Calculated properties

Formula & Space group & System & Method & Cell volume per atom [Å³/atom] \\
\hline
Sn$_3$PbCl$_4$I$_4$ & P1, No. 1 & - & r²SCAN+rVV10 & 34.9 \\
Ba$_2$InO$_3$F & P4/nmm, No. 129 & - & PBEsol & 17.0 \\
Cs$_2$TeS$_2$ & Cmc2$_1$, No. 36 & - & LDA & 32.6 \\
SrHfO3 & Cmcm & +3% biaxial strain in the (001) plane & PBEsol & 13.9 \\
Si$_4$GeSn$_3$ & P2, No. 3 & +1.2% uniaxial strain along [001] & PET-MAD-S 1.6 (machine-learned potential) & 25.7 \\
BeCd$_3$O$_4$ & I-42m, No. 121 & - & LDA & 12.6 \\
NiAuIn & Imma, No. 74 & - & BLYP & 20.4 \\
Ca3PbS4 & P4/mmm & at 6 GPa & MS1 & 22.5 \\
SnGeSi & C2/m, No. 12 & -1.6% biaxial strain in the (100) plane & LDA & 23.7 \\
Ba$_4$H$_4$At$_3$Cl & I4mm, No. 107 & - & SCAN+rVV10 & 28.9 \\
Nb3Mo3AlSn & R3 & - & r²SCAN & 16.9 \\
In$_7$Sb$_2$ & P-31m, No. 162 & - & HSE12s & 27.0 \\